{"formula": "cubic SnBaO3", "observed": "thermal conductivity = 9.7 W/(m K) (cubic, ceramic, 298 K)", "xc": "Boltzmann equation in the hybrid HSE06", "off-diagonal fraction κ_OD/κ_L at 300 K from phonon Boltzmann transport at the HSE06 level [%]": 3.66, "HSE06 Boltzmann-transport lattice thermal conductivity anisotropy (highest/lowest direction) at 300 K": 1.00, "κ_L along the lowest-κ_L direction (HSE06, 300 K) [W/m·K]": 7.95, "average phonon broadening relative to mode frequency at 300 K from the BTE with the HSE06 hybrid functional [%]": 2.42, "mean phonon thermal conductivity at 300 K from Boltzmann transport with the HSE06 hybrid functional [W/m·K]": 7.95}
{"formula": "Ca4HfO6", "sg": "R-3c", "xc": "Boltzmann equation in the hybrid HSE06", "off-diagonal fraction κ_OD/κ_L at 300 K from phonon Boltzmann transport at the HSE06 level [%]": 33.07, "maximum-to-minimum directional phonon thermal conductivity ratio at 300 K from HSE06": 1.87, "κ_L along the lowest-κ_L direction (HSE06, 300 K) [W/m·K]": 1.70, "mode-averaged phonon linewidth normalized by frequency at 300 K with the HSE06 hybrid functional [%]": 5.7, "mean phonon thermal conductivity at 300 K from Boltzmann transport with the HSE06 hybrid functional [W/m·K]": 2.19}
{"formula": "CaZrB2O6", "sg": "R-3, #148", "xc": "Boltzmann equation in the hybrid HSE06", "off-diagonal fraction κ_OD/κ_L at 300 K from phonon Boltzmann transport at the HSE06 level [%]": 4.25, "HSE06 Boltzmann-transport lattice thermal conductivity anisotropy (highest/lowest direction) at 300 K": 1.59, "LTC in the most thermally resistive direction at 300 K from the phonon Boltzmann equation at the HSE06 level [W/m·K]": 4.84, "mode-averaged phonon linewidth normalized by frequency at 300 K with the HSE06 hybrid functional [%]": 1.6, "mean phonon thermal conductivity at 300 K from Boltzmann transport with the HSE06 hybrid functional [W/m·K]": 6.76}
{"formula": "PaDyO4", "sg": "P4/mmm, #123", "xc": "Boltzmann equation in the hybrid HSE06", "off-diagonal fraction κ_OD/κ_L at 300 K from phonon Boltzmann transport at the HSE06 level [%]": 4.94, "HSE06 Boltzmann-transport lattice thermal conductivity anisotropy (highest/lowest direction) at 300 K": 1.25, "κ_L along the lowest-κ_L direction (HSE06, 300 K) [W/m·K]": 8.80, "average phonon broadening relative to mode frequency at 300 K from the BTE with the HSE06 hybrid functional [%]": 2.84, "mean phonon thermal conductivity at 300 K from Boltzmann transport with the HSE06 hybrid functional [W/m·K]": 10.31}
{"formula": "CN", "sg": "Pnnm, #58", "xc": "Boltzmann equation in the hybrid HSE06", "off-diagonal fraction κ_OD/κ_L at 300 K from phonon Boltzmann transport at the HSE06 level [%]": 0.02, "HSE06 Boltzmann-transport lattice thermal conductivity anisotropy (highest/lowest direction) at 300 K": 2.42, "LTC in the most thermally resistive direction at 300 K from the phonon Boltzmann equation at the HSE06 level [W/m·K]": 397.58, "average phonon broadening relative to mode frequency at 300 K from the BTE with the HSE06 hybrid functional [%]": 0.10, "Tr(κ_ph)/3 at 300 K at the HSE06 level [W/m·K]": 608.9}
{"formula": "GaMg2AsN4", "sg": "Pmn21, #31", "xc": "Boltzmann equation in the hybrid HSE06", "off-diagonal fraction κ_OD/κ_L at 300 K from phonon Boltzmann transport at the HSE06 level [%]": 0.37, "HSE06 Boltzmann-transport lattice thermal conductivity anisotropy (highest/lowest direction) at 300 K": 1.46, "κ_L along the lowest-κ_L direction (HSE06, 300 K) [W/m·K]": 46.8, "average phonon broadening relative to mode frequency at 300 K from the BTE with the HSE06 hybrid functional [%]": 0.52, "mean phonon thermal conductivity at 300 K from Boltzmann transport with the HSE06 hybrid functional [W/m·K]": 61.00}
{"formula": "HfRb2Si3O9", "sg": "P63/m, #176", "xc": "Boltzmann equation in the hybrid HSE06", "off-diagonal fraction κ_OD/κ_L at 300 K from phonon Boltzmann transport at the HSE06 level [%]": 21.77, "HSE06 Boltzmann-transport lattice thermal conductivity anisotropy (highest/lowest direction) at 300 K": 1.25, "κ_L along the lowest-κ_L direction (HSE06, 300 K) [W/m·K]": 1.51, "average phonon broadening relative to mode frequency at 300 K from the BTE with the HSE06 hybrid functional [%]": 2.83, "mean phonon thermal conductivity at 300 K from Boltzmann transport with the HSE06 hybrid functional [W/m·K]": 1.64}
{"formula": "zinc-blende BePo", "xc": "Boltzmann equation in the hybrid HSE06", "off-diagonal fraction κ_OD/κ_L at 300 K from phonon Boltzmann transport at the HSE06 level [%]": 0.22, "HSE06 Boltzmann-transport lattice thermal conductivity anisotropy (highest/lowest direction) at 300 K": 1.00, "LTC in the most thermally resistive direction at 300 K from the phonon Boltzmann equation at the HSE06 level [W/m·K]": 57.27, "average phonon broadening relative to mode frequency at 300 K from the BTE with the HSE06 hybrid functional [%]": 0.51, "Tr(κ_ph)/3 at 300 K at the HSE06 level [W/m·K]": 57.3}
{"formula": "PrGaO3", "sg": "R-3c", "xc": "Boltzmann equation in the hybrid HSE06", "off-diagonal fraction κ_OD/κ_L at 300 K from phonon Boltzmann transport at the HSE06 level [%]": 20.87, "HSE06 Boltzmann-transport lattice thermal conductivity anisotropy (highest/lowest direction) at 300 K": 1.03, "LTC in the most thermally resistive direction at 300 K from the phonon Boltzmann equation at the HSE06 level [W/m·K]": 2.82, "average phonon broadening relative to mode frequency at 300 K from the BTE with the HSE06 hybrid functional [%]": 6.81, "mean phonon thermal conductivity at 300 K from Boltzmann transport with the HSE06 hybrid functional [W/m·K]": 2.85, "HSE06 mean lattice thermal conductivity κ_lat at 300 K including boundary scattering in 20 nm grains [W/m·K]": 2.2}
{"formula": "MgSb2O6", "sg": "P42/mnm", "xc": "Boltzmann equation in the hybrid HSE06", "off-diagonal fraction κ_OD/κ_L at 300 K from phonon Boltzmann transport at the HSE06 level [%]": 1.00, "HSE06 Boltzmann-transport lattice thermal conductivity anisotropy (highest/lowest direction) at 300 K": 1.19, "κ_L along the lowest-κ_L direction (HSE06, 300 K) [W/m·K]": 26.98, "average phonon broadening relative to mode frequency at 300 K from the BTE with the HSE06 hybrid functional [%]": 0.70, "mean phonon thermal conductivity at 300 K from Boltzmann transport with the HSE06 hybrid functional [W/m·K]": 28.71}
{"formula": "chalcopyrite SnBeAs2", "xc": "Boltzmann equation in the hybrid HSE06", "off-diagonal fraction κ_OD/κ_L at 300 K from phonon Boltzmann transport at the HSE06 level [%]": 0.42, "HSE06 Boltzmann-transport lattice thermal conductivity anisotropy (highest/lowest direction) at 300 K": 1.13, "LTC in the most thermally resistive direction at 300 K from the phonon Boltzmann equation at the HSE06 level [W/m·K]": 25.04, "average phonon broadening relative to mode frequency at 300 K from the BTE with the HSE06 hybrid functional [%]": 0.26, "Tr(κ_ph)/3 at 300 K at the HSE06 level [W/m·K]": 27.1}
{"formula": "SnIn2ZnO6", "sg": "R3, #146", "xc": "Boltzmann equation in the hybrid HSE06", "off-diagonal fraction κ_OD/κ_L at 300 K from phonon Boltzmann transport at the HSE06 level [%]": 5.24, "HSE06 Boltzmann-transport lattice thermal conductivity anisotropy (highest/lowest direction) at 300 K": 1.09, "LTC in the most thermally resistive direction at 300 K from the phonon Boltzmann equation at the HSE06 level [W/m·K]": 5.83, "mode-averaged phonon linewidth normalized by frequency at 300 K with the HSE06 hybrid functional [%]": 2.2, "mean phonon thermal conductivity at 300 K from Boltzmann transport with the HSE06 hybrid functional [W/m·K]": 6.20}
{"formula": "Lu2BaO4", "sg": "Pnma, #62", "xc": "Boltzmann equation in the hybrid HSE06", "off-diagonal fraction κ_OD/κ_L at 300 K from phonon Boltzmann transport at the HSE06 level [%]": 6.30, "HSE06 Boltzmann-transport lattice thermal conductivity anisotropy (highest/lowest direction) at 300 K": 2.41, "κ_L along the lowest-κ_L direction (HSE06, 300 K) [W/m·K]": 4.21, "average phonon broadening relative to mode frequency at 300 K from the BTE with the HSE06 hybrid functional [%]": 2.20, "mean phonon thermal conductivity at 300 K from Boltzmann transport with the HSE06 hybrid functional [W/m·K]": 6.37}
{"formula": "V2CuO6", "sg": "P-1, #2", "xc": "Boltzmann equation in the hybrid HSE06", "off-diagonal fraction κ_OD/κ_L at 300 K from phonon Boltzmann transport at the HSE06 level [%]": 10.24, "mode-averaged phonon linewidth normalized by frequency at 300 K with the HSE06 hybrid functional [%]": 3.2}
{"formula": "Sr3GaN3", "sg": "P63/m", "xc": "Boltzmann equation in the hybrid HSE06", "off-diagonal fraction κ_OD/κ_L at 300 K from phonon Boltzmann transport at the HSE06 level [%]": 4.65, "maximum-to-minimum directional phonon thermal conductivity ratio at 300 K from HSE06": 1.54, "κ_L along the lowest-κ_L direction (HSE06, 300 K) [W/m·K]": 4.10, "mode-averaged phonon linewidth normalized by frequency at 300 K with the HSE06 hybrid functional [%]": 2.4, "mean phonon thermal conductivity at 300 K from Boltzmann transport with the HSE06 hybrid functional [W/m·K]": 4.84}
{"formula": "FeBa2TlO5", "sg": "Cmc21, #36", "xc": "Boltzmann equation in the hybrid HSE06", "off-diagonal fraction κ_OD/κ_L at 300 K from phonon Boltzmann transport at the HSE06 level [%]": 22.89, "average phonon broadening relative to mode frequency at 300 K from the BTE with the HSE06 hybrid functional [%]": 5.47}
{"formula": "CdMg4S5", "sg": "R3m, #160", "xc": "Boltzmann equation in the hybrid HSE06", "off-diagonal fraction κ_OD/κ_L at 300 K from phonon Boltzmann transport at the HSE06 level [%]": 0.94, "HSE06 Boltzmann-transport lattice thermal conductivity anisotropy (highest/lowest direction) at 300 K": 3.51, "LTC in the most thermally resistive direction at 300 K from the phonon Boltzmann equation at the HSE06 level [W/m·K]": 5.51, "average phonon broadening relative to mode frequency at 300 K from the BTE with the HSE06 hybrid functional [%]": 0.84, "mean phonon thermal conductivity at 300 K from Boltzmann transport with the HSE06 hybrid functional [W/m·K]": 14.73, "HSE06 mean lattice thermal conductivity κ_lat at 300 K including boundary scattering in 20 nm grains [W/m·K]": 4.71}
{"formula": "CaWO4", "sg": "I41/a", "observed": "thermal conductivity = 4.6 W/(m K) (single crystal)", "xc": "Boltzmann equation in the hybrid HSE06", "off-diagonal fraction κ_OD/κ_L at 300 K from phonon Boltzmann transport at the HSE06 level [%]": 14.64, "maximum-to-minimum directional phonon thermal conductivity ratio at 300 K from HSE06": 1.05, "κ_L along the lowest-κ_L direction (HSE06, 300 K) [W/m·K]": 2.30, "mode-averaged phonon linewidth normalized by frequency at 300 K with the HSE06 hybrid functional [%]": 3.2, "mean phonon thermal conductivity at 300 K from Boltzmann transport with the HSE06 hybrid functional [W/m·K]": 2.37}
{"formula": "NiK2P2", "sg": "Cmcm, #63", "xc": "Boltzmann equation in the hybrid HSE06", "off-diagonal fraction κ_OD/κ_L at 300 K from phonon Boltzmann transport at the HSE06 level [%]": 10.40, "HSE06 Boltzmann-transport lattice thermal conductivity anisotropy (highest/lowest direction) at 300 K": 1.84, "LTC in the most thermally resistive direction at 300 K from the phonon Boltzmann equation at the HSE06 level [W/m·K]": 1.02, "average phonon broadening relative to mode frequency at 300 K from the BTE with the HSE06 hybrid functional [%]": 2.91, "Tr(κ_ph)/3 at 300 K at the HSE06 level [W/m·K]": 1.39}
{"formula": "RbSbTeO6", "sg": "Imma, #74", "xc": "Boltzmann equation in the hybrid HSE06", "off-diagonal fraction κ_OD/κ_L at 300 K from phonon Boltzmann transport at the HSE06 level [%]": 10.17, "HSE06 Boltzmann-transport lattice thermal conductivity anisotropy (highest/lowest direction) at 300 K": 1.09, "LTC in the most thermally resistive direction at 300 K from the phonon Boltzmann equation at the HSE06 level [W/m·K]": 3.73, "mode-averaged phonon linewidth normalized by frequency at 300 K with the HSE06 hybrid functional [%]": 2.2, "Tr(κ_ph)/3 at 300 K at the HSE06 level [W/m·K]": 3.86}
{"formula": "kappa-Al2O3", "observed": "Al2O3 (sapphire, R-3c): thermal conductivity = 0.35 W/(cm K) (300 K)", "xc": "Boltzmann equation in the hybrid HSE06", "off-diagonal fraction κ_OD/κ_L at 300 K from phonon Boltzmann transport at the HSE06 level [%]": 13.25, "HSE06 Boltzmann-transport lattice thermal conductivity anisotropy (highest/lowest direction) at 300 K": 1.34, "LTC in the most thermally resistive direction at 300 K from the phonon Boltzmann equation at the HSE06 level [W/m·K]": 7.59, "average phonon broadening relative to mode frequency at 300 K from the BTE with the HSE06 hybrid functional [%]": 1.26, "Tr(κ_ph)/3 at 300 K at the HSE06 level [W/m·K]": 8.54}
{"formula": "Ga2BiS4", "sg": "P4/nnc, #126", "xc": "Boltzmann equation in the hybrid HSE06", "off-diagonal fraction κ_OD/κ_L at 300 K from phonon Boltzmann transport at the HSE06 level [%]": 5.28, "HSE06 Boltzmann-transport lattice thermal conductivity anisotropy (highest/lowest direction) at 300 K": 2.26, "κ_L along the lowest-κ_L direction (HSE06, 300 K) [W/m·K]": 2.89, "average phonon broadening relative to mode frequency at 300 K from the BTE with the HSE06 hybrid functional [%]": 2.18, "mean phonon thermal conductivity at 300 K from Boltzmann transport with the HSE06 hybrid functional [W/m·K]": 4.10}
{"formula": "MgP2", "sg": "Pna21, #33", "xc": "Boltzmann equation in the hybrid HSE06", "off-diagonal fraction κ_OD/κ_L at 300 K from phonon Boltzmann transport at the HSE06 level [%]": 0.87, "HSE06 Boltzmann-transport lattice thermal conductivity anisotropy (highest/lowest direction) at 300 K": 1.38, "LTC in the most thermally resistive direction at 300 K from the phonon Boltzmann equation at the HSE06 level [W/m·K]": 11.73, "average phonon broadening relative to mode frequency at 300 K from the BTE with the HSE06 hybrid functional [%]": 0.87, "mean phonon thermal conductivity at 300 K from Boltzmann transport with the HSE06 hybrid functional [W/m·K]": 13.66, "HSE06 mean lattice thermal conductivity κ_lat at 300 K including boundary scattering in 20 nm grains [W/m·K]": 3}
{"formula": "GeTe2O6", "sg": "P21/c, #14", "xc": "Boltzmann equation in the hybrid HSE06", "off-diagonal fraction κ_OD/κ_L at 300 K from phonon Boltzmann transport at the HSE06 level [%]": 3.05, "HSE06 Boltzmann-transport lattice thermal conductivity anisotropy (highest/lowest direction) at 300 K": 2.47, "LTC in the most thermally resistive direction at 300 K from the phonon Boltzmann equation at the HSE06 level [W/m·K]": 4.33, "average phonon broadening relative to mode frequency at 300 K from the BTE with the HSE06 hybrid functional [%]": 1.37, "Tr(κ_ph)/3 at 300 K at the HSE06 level [W/m·K]": 6.98}
{"formula": "Ti2MnSr3O9", "sg": "P-3m1, #164", "xc": "Boltzmann equation in the hybrid HSE06", "off-diagonal fraction κ_OD/κ_L at 300 K from phonon Boltzmann transport at the HSE06 level [%]": 17.73, "mode-averaged phonon linewidth normalized by frequency at 300 K with the HSE06 hybrid functional [%]": 3.0}
{"formula": "HfZnN2", "sg": "P3m1, #156", "xc": "Boltzmann equation in the hybrid HSE06", "off-diagonal fraction κ_OD/κ_L at 300 K from phonon Boltzmann transport at the HSE06 level [%]": 2.04, "HSE06 Boltzmann-transport lattice thermal conductivity anisotropy (highest/lowest direction) at 300 K": 1.16, "κ_L along the lowest-κ_L direction (HSE06, 300 K) [W/m·K]": 9.10, "average phonon broadening relative to mode frequency at 300 K from the BTE with the HSE06 hybrid functional [%]": 2.91, "mean phonon thermal conductivity at 300 K from Boltzmann transport with the HSE06 hybrid functional [W/m·K]": 10.10}
{"formula": "Mg5ZnN4", "sg": "Pmmn", "xc": "Boltzmann equation in the hybrid HSE06", "off-diagonal fraction κ_OD/κ_L at 300 K from phonon Boltzmann transport at the HSE06 level [%]": 9.26, "maximum-to-minimum directional phonon thermal conductivity ratio at 300 K from HSE06": 1.51, "κ_L along the lowest-κ_L direction (HSE06, 300 K) [W/m·K]": 5.28, "mode-averaged phonon linewidth normalized by frequency at 300 K with the HSE06 hybrid functional [%]": 2.4, "mean phonon thermal conductivity at 300 K from Boltzmann transport with the HSE06 hybrid functional [W/m·K]": 6.92}
{"formula": "CaTiB2O6", "sg": "R-3, #148", "xc": "Boltzmann equation in the hybrid HSE06", "off-diagonal fraction κ_OD/κ_L at 300 K from phonon Boltzmann transport at the HSE06 level [%]": 4.50, "HSE06 Boltzmann-transport lattice thermal conductivity anisotropy (highest/lowest direction) at 300 K": 1.71, "LTC in the most thermally resistive direction at 300 K from the phonon Boltzmann equation at the HSE06 level [W/m·K]": 5.80, "average phonon broadening relative to mode frequency at 300 K from the BTE with the HSE06 hybrid functional [%]": 1.55, "Tr(κ_ph)/3 at 300 K at the HSE06 level [W/m·K]": 8.54}
{"formula": "ZnCd2MgTe4", "sg": "I-4, #82", "xc": "Boltzmann equation in the hybrid HSE06", "off-diagonal fraction κ_OD/κ_L at 300 K from phonon Boltzmann transport at the HSE06 level [%]": 1.30, "HSE06 Boltzmann-transport lattice thermal conductivity anisotropy (highest/lowest direction) at 300 K": 1.04, "κ_L along the lowest-κ_L direction (HSE06, 300 K) [W/m·K]": 5.24, "average phonon broadening relative to mode frequency at 300 K from the BTE with the HSE06 hybrid functional [%]": 1.22, "mean phonon thermal conductivity at 300 K from Boltzmann transport with the HSE06 hybrid functional [W/m·K]": 5.38}
{"formula": "AlInSb2", "sg": "R3m, #160", "xc": "Boltzmann equation in the hybrid HSE06", "off-diagonal fraction κ_OD/κ_L at 300 K from phonon Boltzmann transport at the HSE06 level [%]": 0.20, "HSE06 Boltzmann-transport lattice thermal conductivity anisotropy (highest/lowest direction) at 300 K": 1.40, "LTC in the most thermally resistive direction at 300 K from the phonon Boltzmann equation at the HSE06 level [W/m·K]": 14.73, "average phonon broadening relative to mode frequency at 300 K from the BTE with the HSE06 hybrid functional [%]": 0.46, "mean phonon thermal conductivity at 300 K from Boltzmann transport with the HSE06 hybrid functional [W/m·K]": 18.69, "HSE06 mean lattice thermal conductivity κ_lat at 300 K including boundary scattering in 20 nm grains [W/m·K]": 3.3}
{"formula": "cotunnite HfO2", "sg": "Pnma, #62", "observed": "HfO2 (phase not stated): thermal conductivity = 1.67 W/(m K) (311 K)", "xc": "Boltzmann equation in the hybrid HSE06", "off-diagonal fraction κ_OD/κ_L at 300 K from phonon Boltzmann transport at the HSE06 level [%]": 6.77, "HSE06 Boltzmann-transport lattice thermal conductivity anisotropy (highest/lowest direction) at 300 K": 1.43, "LTC in the most thermally resistive direction at 300 K from the phonon Boltzmann equation at the HSE06 level [W/m·K]": 5.73, "mode-averaged phonon linewidth normalized by frequency at 300 K with the HSE06 hybrid functional [%]": 2.3, "Tr(κ_ph)/3 at 300 K at the HSE06 level [W/m·K]": 7.09}
{"formula": "TiSc2O5", "sg": "Cmc21, #36", "xc": "Boltzmann equation in the hybrid HSE06", "off-diagonal fraction κ_OD/κ_L at 300 K from phonon Boltzmann transport at the HSE06 level [%]": 6.97, "HSE06 Boltzmann-transport lattice thermal conductivity anisotropy (highest/lowest direction) at 300 K": 1.24, "LTC in the most thermally resistive direction at 300 K from the phonon Boltzmann equation at the HSE06 level [W/m·K]": 7.99, "average phonon broadening relative to mode frequency at 300 K from the BTE with the HSE06 hybrid functional [%]": 2.25, "Tr(κ_ph)/3 at 300 K at the HSE06 level [W/m·K]": 9.17}